DFT results

Crystal & Symmetry & Case & Theory & Remark & Result \\
\hline
GaP & No. 216 & Cu interstitial at the Ga-core Lomer dislocation, Burgers vector 1/2⟨110⟩, line along ⟨110⟩, glide plane (001), core structure: 5/7 ring, one defect per 15.4 Å of line & r2SCAN & the crystal between the cell's cores is strongly sheared & nearest-neighbor distance of Cu in bulk, q = +1 2.39 Å; Löwdin charge of Cu in the bulk, charge state +1 0.88 e \\
GaN & No. 186 & Ga-site Cu at a c-type TSD, Burgers vector [0001], line along [0001], lowest core structure found, one defect per 10.4 Å of line & r2SCAN & - & nearest-neighbor distance of Cu at the dislocation core, charge state +1 1.84 Å; Löwdin Q(Cu), core site, charge state +1 0.96 e; Hirshfeld magnetic moment of Cu at the dislocation core in charge state +1 0.04 μB; distance from the dislocation core center to the most stable site, q = +1 1.2 Å; Voronoi excess volume, before segregation, of its most favourable core site at charge +1 9.0 % \\
SiC & P63mc & Cu on Si's site at the C core of the Frank partial of vacancy type, 4H polytype, Burgers vector 1/4[0001], line along ⟨11-20⟩, fault plane (0001), lowest core structure found, one defect per 12.3 Å of line & r2SCAN & - & nearest-neighbor distance of Cu in bulk, q = -1 1.99 Å; Löwdin charge of Cu in the bulk, charge state -1 1.12 e; local magnetic moment of Cu in the bulk host, charge state -1 (Hirshfeld partitioning) 0.62 μB \\